Computed values

formula; symmetry; theory; result
BiOF; Pnma, No. 62; DFT (r2SCAN); K_0 53 GPa
Rb3Li2UBr9; P-3m1, No. 164; r2SCAN+U shifted to the HSE06 gap; "ordinary-ray index of refraction at a wavelength of 589 nm 1.77; refractive index at 589 nm for light polarized along c 1.78"
SrFeCr2O8; C2/m, No. 12; r2SCAN+U; elastic stiffness constant C46 -15.2 GPa
La2Ni3GaGe4; P-4m2, No. 115; DFT (r2SCAN); "V_zz(La) 5.10 ×10²¹ V/m²; La quadrupolar asymmetry parameter η_Q 0.84; La NQCC (absolute value) 25.4 MHz; frequency of the uppermost La NQR line 5.03 MHz; V_zz(Ga) -4.52 ×10²¹ V/m²; Ga quadrupolar asymmetry parameter η_Q 0.00"